{"compound": "MgSnF6", "space_group": "Fm-3m", "method": "r2SCAN", "ρ [g/cm3]": 3.49, "ΔE vs. competing phases [meV/atom]": 12, "E_coh [eV/atom]": 4.44}
{"compound": "half-Heusler ZrRhSb", "method": "r²SCAN+rVV10", "ρ [g/cm3]": 8.48, "ΔE vs. competing phases [meV/atom]": -296, "E_coh [eV/atom]": 6.00}